According to transition-state theory on r2SCAN+rVV10, a single Ru adatom on Cu(100) with 0.25 ML Au substituted into the top layer (remark: not checked against measurements; the adatom is metastable, as it's lower once it enters or rearranges the surface; the added element's arrangement is assumed; the prefactor is assumed, and may be tenfold off) has an adatom-surface atom exchange rate per path at 25 °C of 61000 s⁻¹, an adatom-surface atom exchange rate per path at 100 °C of 2.3e+06 s⁻¹, an adatom-surface atom exchange rate per path at 250 °C of 1.5e+08 s⁻¹ and an adatom-surface atom exchange rate per path at 400 °C of 1.5e+09 s⁻¹.